Within HSE06 on r²SCAN+rVV10 geometries, Ge-substituted ZrO2 (monoclinic, P21/c) with a Ge cation fraction of 6.25% (zero pressure, one Zr30Ge2O64 SQS) (remark: not checked against measurements) is found to have a shift of the highest occupied level from its position in the polar Pca2_1 phase, using anion alignment of 0.02 eV and a conduction band minimum relative to that of the polar Pca21 phase (aligned at the anions) of -0.26 eV. Within HSE06 on r²SCAN+rVV10 geometries, antimony-doped tetragonal Hf0.5Zr0.5O2 (space group P42/nmc) with Sb on 12.5% of its cation sites and compensating vacancies on 3.12% of its O sites (zero pressure, one Hf14Zr14Sb4O62 SQS) (remark: not checked against measurements; the tetragonal cell is distorted, and is tetragonal only on average) is found to have a shift of the highest occupied level from its position in the polar Pca2_1 phase, using anion alignment of -0.03 eV and a conduction band minimum relative to that of the polar Pca21 phase (aligned at the anions) of 0.38 eV.